DFT results

| Crystal | Symmetry | Case | Functional | Remark | Result |
|---|---|---|---|---|---|
| HfMoSi2C4 | P3m1, #156 | -1% biaxial strain parallel to (0001) | r2SCAN meta-GGA | - | E(ε) − E(0) 3.227 meV per atom; mean in-plane normal stress in the tension-positive convention -4.209 GPa |
| Ni3Sn2Bi2 | Cm, #8 | uniaxial strain ∥ [100]: -1% | SevenNet-0 (machine-learned potential) | - | E(ε) − E(0) 0.333 meV per atom; uniaxial stress σ (positive in tension) -0.551 GPa |
| β-Sn3N4 | - | uniaxial strain ∥ [0001]: -0.75% | DFT (PBE) | - | E(ε) − E(0) 0.609 meV per atom; uniaxial stress σ (positive in tension) -1.538 GPa |
| TeSe3 | P4/mmm, #123 | uniaxial strain ∥ [001]: -0.8% | PET-OMAD-S (machine-learned potential) | - | E(ε) − E(0) 0.618 meV per atom; uniaxial stress σ (positive in tension) -0.992 GPa |
| ordered Hf0.5Zr0.5O2 | Pmmn, #59 | (001) in-plane biaxial strain of +1.6%, no out-of-plane cell relaxation | DFT-LDA | - | E(ε) − E(0) 10.31 meV per atom; mean in-plane normal stress in the tension-positive convention 9.888 GPa |
| PbSn4S5 | I4/mmm, #139 | +1.6% biaxial strain parallel to (001) | DFT (PBEsol) | - | E(ε) − E(0) 5.796 meV per atom; mean in-plane normal stress in the tension-positive convention 2.378 GPa |
| ZrMoN2 | P-3m1, #164 | +1% biaxial strain parallel to (11-20) | PET-MAD-S 1.6 (machine-learned potential) | - | E(ε) − E(0) 3.371 meV per atom; mean in-plane normal stress in the tension-positive convention 4.907 GPa |
| ordered PbS0.25Se0.75 | P4/mmm, #123 | uniaxial strain ∥ [001]: -3% | DFT (PBE) | doubtful | E(ε) − E(0) 11.32 meV per atom |
| Ba2AgSb | Fm-3m, #225 | shear strain of +1.12% between the [110] and [001] directions | PET-OMat-S (machine-learned potential) | - | E(ε) − E(0) 0.191 meV per atom; shearing stress (τ) 0.155 GPa |
| beta-Si3N4 | P63/m | -1.6% biaxial strain in the (10-10) plane | MACE-MPA-0 (machine-learned potential) | - | E(ε) − E(0) 8.310 meV per atom; mean in-plane normal stress in the tension-positive convention -8.044 GPa |
| Pb2FeTaO6 | Pmm2, #25 | -2% biaxial strain parallel to (010) | PET-OMat-S (machine-learned potential) | not the ground state | E(ε) − E(0) 8.513 meV per atom; mean in-plane normal stress in the tension-positive convention -5.479 GPa |
| MnCoPtNi | Pmmm | -2.25% biaxial strain in the (100) plane, other dimensions held | MACE-MPA-0 (machine-learned potential) | - | E(ε) − E(0) 19.99 meV per atom; mean in-plane normal stress in the tension-positive convention -11.88 GPa |
| 4H-Cu | P63/mmc, #194 | uniaxial strain ∥ [11-20]: +0.5% | DFT (PBE) | doubtful: it includes the strain energy of another functional's geometry | E(ε) − E(0) -1.577 meV per atom |
| Ca2Cr2O5 | Pbam, #55 | (001) in-plane biaxial strain of +2%, no out-of-plane cell relaxation | r2SCAN meta-GGA | not the ground state; doubtful | E(ε) − E(0) 7.848 meV per atom |
| LaCeBr6 | P-6, #174 | uniaxially strained by +3% along [0001], zero transverse strain | MACE-MPA-0 (machine-learned potential) | - | E(ε) − E(0) 4.463 meV per atom; uniaxial stress σ (positive in tension) 1.458 GPa |
| ZnS | P3m1, #156 | uniaxial strain ∥ [0001]: -3.6% | SevenNet-0 (machine-learned potential) | - | E(ε) − E(0) 8.478 meV per atom; uniaxial stress σ (positive in tension) -3.630 GPa |
| TaWS2Se2 | P3m1, #156 | (0001) in-plane biaxial strain of +1.5%, no out-of-plane cell relaxation | r²SCAN+rVV10 | - | E(ε) − E(0) 7.001 meV per atom; mean in-plane normal stress in the tension-positive convention 3.670 GPa |
| Sn2TiTaO6 | Pmm2, #25 | +1% biaxial strain parallel to (001) | SevenNet-l3i5 (machine-learned potential) | - | E(ε) − E(0) 2.079 meV per atom; mean in-plane normal stress in the tension-positive convention 2.479 GPa |
| B1 CdSe | - | uniaxial strain ∥ [111]: +3.6% | PET-OMat-S (machine-learned potential) | - | E(ε) − E(0) 6.958 meV per atom; uniaxial stress σ (positive in tension) 2.643 GPa |
| rock-salt LiCl | Fm-3m, #225 | uniaxial strain ∥ [001]: -0.8% | DFT (PBEsol) | - | E(ε) − E(0) 0.231 meV per atom; uniaxial stress σ (positive in tension) -0.451 GPa |
| rock-salt LaSb | Fm-3m | +2% biaxial strain in the (001) plane, other dimensions held | PET-OMat-S (machine-learned potential) | - | E(ε) − E(0) 10.81 meV per atom; mean in-plane normal stress in the tension-positive convention 2.347 GPa |
| GaAlAsSb | Pmm2, #25 | -3% biaxial strain parallel to (001) | DFT (PBEsol) | - | E(ε) − E(0) 14.74 meV per atom; mean in-plane normal stress in the tension-positive convention -3.150 GPa |
| TiO2(B) | - | -0.75% biaxial strain parallel to (100) | GFN1-xTB (tight binding) | - | E(ε) − E(0) 0.912 meV per atom; mean in-plane normal stress in the tension-positive convention -1.877 GPa |
| Bi3SbTe6 | R3m, #160 | -1% biaxial strain parallel to (0001) | GFN1-xTB (tight binding) | - | E(ε) − E(0) 1.107 meV per atom; mean in-plane normal stress in the tension-positive convention -0.600 GPa |
| B2 AgZn | - | (001) in-plane biaxial strain of -2.25%, no out-of-plane cell relaxation | DFT (PBEsol) | doubtful | E(ε) − E(0) 15.36 meV per atom |
| Ni2Al5 | R-3m, #166 | +1.6% biaxial strain parallel to (0001) | EAM (force field) | - | E(ε) − E(0) 4.057 meV per atom; mean in-plane normal stress in the tension-positive convention 2.738 GPa |
| Ca4Bi2O | I4/mmm | +3% uniaxial strain along [001] | DFT (PBEsol) | - | E(ε) − E(0) 4.772 meV per atom; uniaxial stress σ (positive in tension) 2.012 GPa |
| HfSnO4 | P21/m | +0.5% biaxial strain in the (010) plane | PET-OMat-S (machine-learned potential) | - | E(ε) − E(0) 0.441 meV per atom; mean in-plane normal stress in the tension-positive convention 1.160 GPa |
| MoFeAl6 | C2/m, #12 | (100) in-plane biaxial strain of +2.4%, no out-of-plane cell relaxation | EAM (force field) | doubtful: it relaxed to a cell whose proportions differ from the given one's by over 8% | E(ε) − E(0) 10.67 meV per atom; mean in-plane normal stress in the tension-positive convention 4.098 GPa |
| ordered Mg0.5Zn0.5O | P3m1, #156 | (0001) in-plane biaxial strain of +1.6%, no out-of-plane cell relaxation | rigid-ion Morse (force field) | - | E(ε) − E(0) 5.751 meV per atom; mean in-plane normal stress in the tension-positive convention 4.674 GPa |
| NaNbSeS | P-6m2 | -1.5% uniaxial strain along [0001] | MACE-MPA-0 (machine-learned potential) | - | E(ε) − E(0) 1.443 meV per atom; uniaxial stress σ (positive in tension) -1.581 GPa |
| SnPbCd2Zn4Te8 | Pm, #6 | (010) in-plane biaxial strain of +2.4%, no out-of-plane cell relaxation | DFT (PBE) | - | E(ε) − E(0) 6.572 meV per atom; mean in-plane normal stress in the tension-positive convention 1.336 GPa |